Computed values

HSE06 hybrid DFT run on β-trisilicon tetranitride, silicon-on-nitrogen antisite (SiN), lowest formation energy configuration for each q (remark: the supercell may bias an open shell's anisotropy; not checked against measurements) finished: min eig(Pij), elastic dipole tensor, q = +2, EF − E_VBM = 0 (positive for expansion) = 3.9 eV, elastic dipole P_mid (intermediate eigenvalue, positive for outward expansion of the crystal), charge +2, EF = VBM = 28.7 eV, largest elastic dipole eigenvalue at charge +2, Fermi energy at the valence-band maximum (positive if the lattice expands) = 35.9 eV
HSE06 hybrid DFT run on hexagonal lanthanum sesquioxide, vanadium atom occupying a lanthanum lattice site, lowest formation energy configuration for each q (remark: not checked against measurements) finished: min eig(Pij), elastic dipole tensor, q = +2, EF − E_VBM = 0 (positive for expansion) = -3.2 eV, elastic dipole P_mid (intermediate eigenvalue, positive for outward expansion of the crystal), charge +2, EF = VBM = -3.2 eV, largest elastic dipole eigenvalue at charge +2, Fermi energy at the valence-band maximum (positive if the lattice expands) = 9.1 eV
DD-r²SCAN run on B3 aluminium arsenide, oxygen–hydrogen defect pair (O(As)–H(i)), lowest formation energy configuration for each q (remark: not checked against measurements) finished: lowest eigenvalue of the elastic dipole tensor in charge state 0 (positive for lattice expansion) = -17.4 eV, P2 (q = 0), elastic dipole tensor eigenvalue with P1 ≤ P2 ≤ P3 (positive for expansion) = -14.2 eV, largest eigenvalue of the defect force-dipole tensor at charge 0 (positive when the defect expands the lattice) = 0.2 eV
HSE06 hybrid DFT run on baddeleyite-type hafnium(IV) oxide, nitrogen–lithium defect pair (N(O)–Li(i)), lowest formation energy configuration for each q (remark: the pair may not be bound; not checked against measurements) finished: min eig(Pij), elastic dipole tensor, q = +2, EF − E_VBM = 0 (positive for expansion) = 2.6 eV, elastic dipole P_mid (intermediate eigenvalue, positive for outward expansion of the crystal), charge +2, EF = VBM = 10.9 eV, largest elastic dipole eigenvalue at charge +2, Fermi energy at the valence-band maximum (positive if the lattice expands) = 12.4 eV
DD-r²SCAN run on indium gallium zinc oxide (InGaZnO4) (P2/m), hafnium atom occupying an indium lattice site (HfIn), ordered cations, ground-state configuration in each charge state (remark: not checked against measurements) finished: min eig(Pij), elastic dipole tensor, q = +1, EF − E_VBM = 0 (positive for expansion) = -2.7 eV, elastic dipole P_mid (intermediate eigenvalue, positive for outward expansion of the crystal), charge +1, EF = VBM = -0.2 eV, largest elastic dipole eigenvalue at charge +1, Fermi energy at the valence-band maximum (positive if the lattice expands) = 3.2 eV
r2SCAN meta-GGA run on wurtzite AlN (P63mc), O on N's site next to a vacancy of N, in its lowest form at each charge (remark: not checked against measurements) finished: min eig(Pij), elastic dipole tensor, q = +1, EF − E_VBM = 0 (positive for expansion) = -7.6 eV, elastic dipole P_mid (intermediate eigenvalue, positive for outward expansion of the crystal), charge +1, EF = VBM = -4.6 eV, largest elastic dipole eigenvalue at charge +1, Fermi energy at the valence-band maximum (positive if the lattice expands) = 7.5 eV
r2SCAN meta-GGA run on diamond cubic Si (Fd-3m), As on Si's site next to C on Si's site, in its lowest form at each charge (remark: the pair may not be bound) finished: min eig(Pij), elastic dipole tensor, q = +1, EF − E_VBM = 0 (positive for expansion) = -12.9 eV, elastic dipole P_mid (intermediate eigenvalue, positive for outward expansion of the crystal), charge +1, EF = VBM = -12.9 eV, largest elastic dipole eigenvalue at charge +1, Fermi energy at the valence-band maximum (positive if the lattice expands) = -11.4 eV
DD-r²SCAN run on zircon-type ZrSiO4, yttrium atom occupying a zirconium lattice site (YZr), lowest formation energy configuration for each q (remark: the supercell may bias an open shell's anisotropy; not checked against measurements) finished: lowest eigenvalue of the elastic dipole tensor in charge state 0 (positive for lattice expansion) = 11.9 eV, P2 (q = 0), elastic dipole tensor eigenvalue with P1 ≤ P2 ≤ P3 (positive for expansion) = 13.9 eV, largest eigenvalue of the defect force-dipole tensor at charge 0 (positive when the defect expands the lattice) = 17.6 eV